RPBE//rev-vdW-DF2 run on reaction Ru(tmm)* → Ru* + tmm* on Ru(10-11), tmm: trimethylenemethane (remark: an earlier saddle may be higher) finished: activation barrier from the adsorbed reactant = 0.37 eV
DFT-r2SCAN run on InGaZnO4 in a low-density amorphous state at 5.24 g/cm³, Ga atom (neighbours O at 1.80, 1.86 and 1.88 Å; H at 1.64 Å; nearest metal Zn at 2.98 Å; 1.64 Å from the defect) at an O vacancy holding two H (charge 0; as two H on metals; the missing O was bonded to 2 Ga and 1 Zn; nearest metals Ga at 1.7 Å, Ga at 1.9 Å, Zn at 3.4 Å, In at 3.9 Å and Ga at 4.1 Å) (remark: such values missed their lab check; a learned potential made the glass) finished: quadrupole coupling C_Q of ⁷¹Ga = 13.6 MHz, field-gradient asymmetry η = 0.86
rev-vdW-DF2 run on MoO2(C2H5)F_ads on molybdenum (110) (remark: some starts fell apart, so it may be short-lived) finished: C-C bond length within the adsorbate = 1.52 Å, Mo-F bond length within the adsorbate = 1.90 Å, longest Mo-O bond length within the adsorbate = 2.35 Å
r2SCAN+rVV10 run on H-terminated Si(110) (one H per surface Si atom), band of the antisymmetric C-H stretch of CH3 bonded to Si (6 modes per cell) at the reacting site after the step Si-H* + SiMe3(NMe2) → Si-SiMe3* + HNMe2, 1.3 nm² surface cell (remark: not checked against measurements; this method's intensities are noisy on Si and Ge, and weak ones by twofold or more; the product may have lower forms) finished: infrared intensity (per cell, field normal to the surface) = 28 km/mol
DD-PBE0 on HSE06 geometries run on m-HfO2, Na at the Hf position (Na_Hf), -2 charge state, S = 1/2, symmetry close to C1 (remark: this charge is never the stable one) finished: net spin on all the Hf atoms = -0.02 electrons, net spin on all the Na atoms = 0.01 electrons, net spin on all the O atoms = 1.01 electrons
r2SCAN+rVV10 run on MgCp2 adsorbed on amorphous SiO2 with 4.1 Si-CH3 per nm², molecular adsorption, coverage 0.69 nm⁻² (remark: not checked against measurements; one small patch, and a learned potential made the glass) finished: adsorption energy (negative if bound) = -0.51 eV
RPBE on r2SCAN+rVV10 geometries run on one Hf atom on free-standing monolayer 1T-HfS2 with one S vacancy in the upper face (remark: the same calculation in r2SCAN+rVV10 missed its lab check; a site away from the opening is lower) finished: binding energy (at its deepest site, against the free atom, positive if bound) = 4.61 eV, energy relative to an adatom on the pristine sheet (at its deepest site) = -0.42 eV
HSE06 ΔSCF on r2SCAN+rVV10 geometries run on hydrogen-passivated Si0.5Ge0.5(100)-2×1 surface (one H on each dimer atom), C atom (in C3H7O; bonded to H, O and 2 C) of reacted acetone (turned into C3H7O (with H from the slab, on Si)), coverage 0.82 × 10¹⁴ cm⁻² (remark: one random arrangement of the alloy; other products may be lower) finished: core-level C 1s binding energy (from the vacuum level of the adsorbate-free surface, calibrated to one measured line) = 290.96 eV